ZB InP, (110) surface plane, 6.2 Å thick
functional: HSE06@PBE
computed minimum direct band gap: 1.744 eV
lab value: bulk InP (zinc blende, F-43m): band gap = 1.34 eV (300 K)